RbAu5 (space group P6/mmm); r2SCAN meta-GGA; volumetric mass density 13.49 g/cm3; energy relative to competing phases -43 meV atom⁻¹; atomisation energy per atom 3.19 eV per atom; total density of states (TDOS) at EF 0.22 per eV per atom
ZrAuTl (space group F-43m); r2SCAN meta-GGA; volumetric mass density 11.83 g/cm3; energy relative to competing phases 41 meV atom⁻¹; atomisation energy per atom 4.09 eV per atom
NbSbS2 (space group P-6m2); DFT-LDA; volumetric mass density 5.80 g/cm3; total density of states (TDOS) at EF 0.22 per eV per atom
β-molybdenum diboride; GGA-PBEsol; volumetric mass density 7.23 g/cm3; total density of states (TDOS) at EF 0.32 per eV per atom; vs experimental value: density 7.12 g/cm³ (rhomb)
LaAlH6 (space group R-3m); r2SCAN meta-GGA; volumetric mass density 3.68 g/cm3; energy relative to competing phases -52 meV atom⁻¹
BaHAt (space group P-6m2); r2SCAN+rVV10; volumetric mass density 6.28 g/cm3; energy relative to competing phases 47 meV atom⁻¹
ZnAu(CN)3 (space group Aem2); r2SCAN meta-GGA; volumetric mass density 3.77 g/cm3; energy relative to competing phases 290 meV atom⁻¹; atomisation energy per atom 5.05 eV per atom
ZrTiNb6 (space group R-3m); r2SCAN meta-GGA; volumetric mass density 7.84 g/cm3; energy relative to competing phases 66 meV atom⁻¹; atomisation energy per atom 6.05 eV per atom; total density of states (TDOS) at EF 1.44 per eV per atom
LuMg2Ni (space group Cmcm); r2SCAN meta-GGA; volumetric mass density 5.66 g/cm3; energy relative to competing phases -3 meV atom⁻¹; atomisation energy per atom 3.35 eV per atom; total density of states (TDOS) at EF 0.47 per eV per atom
half-Heusler TiIrAs (space group F-43m); r2SCAN+rVV10; volumetric mass density 10.27 g/cm3; energy relative to competing phases -59 meV atom⁻¹; atomisation energy per atom 6.14 eV per atom
NaGaTeSe (space group Cc); r2SCAN+rVV10; volumetric mass density 4.33 g/cm3; energy relative to competing phases 10 meV atom⁻¹; atomisation energy per atom 3.18 eV per atom
ScGaAl3 (space group Cmmm); r2SCAN meta-GGA; volumetric mass density 3.86 g/cm3; atomisation energy per atom 3.89 eV per atom; total density of states (TDOS) at EF 0.286 per eV per atom
TaNiP2 (space group P6_3/mmc); r2SCAN meta-GGA; volumetric mass density 8.97 g/cm3; atomisation energy per atom 5.60 eV per atom; total density of states (TDOS) at EF 0.379 per eV per atom
HoIn3 (space group Pm-3m); r2SCAN meta-GGA; volumetric mass density 8.73 g/cm3; energy relative to competing phases -81 meV atom⁻¹; total density of states (TDOS) at EF 0.47 per eV per atom
2H-molybdenum(IV) telluride (space group P6_3/mmc); r2SCAN meta-GGA; volumetric mass density 7.20 g/cm3; atomisation energy per atom 3.69 eV per atom; vs experimental value: density 7.7 g/cm³ (hexagonal, 298 K), cohesive energy 4.05 eV per atom (heats of formation)
ZrOI2 (space group Immm); r2SCAN+rVV10; volumetric mass density 5.07 g/cm3; energy relative to competing phases 170 meV atom⁻¹; atomisation energy per atom 4.85 eV per atom
TaV2Os (space group Fm-3m); r2SCAN meta-GGA; volumetric mass density 13.72 g/cm3; energy relative to competing phases 88 meV atom⁻¹; atomisation energy per atom 6.67 eV per atom; total density of states (TDOS) at EF 0.43 per eV per atom
sodium magnesium orthophosphate (space group Pna2_1); r2SCAN+rVV10; volumetric mass density 2.67 g/cm3; atomisation energy per atom 5.26 eV per atom
molybdomenite (lead(II) selenite); r2SCAN meta-GGA; volumetric mass density 6.95 g/cm3; energy relative to competing phases -57 meV atom⁻¹; atomisation energy per atom 3.89 eV per atom; vs experimental value: density 7 g/cm³ (monoclinic, 298 K)
Y2CF (space group R-3m); r2SCAN meta-GGA; volumetric mass density 4.84 g/cm3; energy relative to competing phases 10 meV atom⁻¹; atomisation energy per atom 6.02 eV per atom; total density of states (TDOS) at EF 0.28 per eV per atom
Li2PtH4 (space group P4_2/mnm); r2SCAN+rVV10; volumetric mass density 5.47 g/cm3; energy relative to competing phases 11 meV atom⁻¹; atomisation energy per atom 3.12 eV per atom
Na2LiTl2 (space group I4/mmm); r2SCAN meta-GGA; volumetric mass density 5.82 g/cm3; atomisation energy per atom 1.74 eV per atom; total density of states (TDOS) at EF 0.425 per eV per atom
delafossite CuRhO2; r2SCAN meta-GGA; volumetric mass density 7.01 g/cm3; energy relative to competing phases -48 meV atom⁻¹
beryllium carbonate (space group P1); r2SCAN+rVV10; volumetric mass density 2.59 g/cm3; atomisation energy per atom 6.01 eV per atom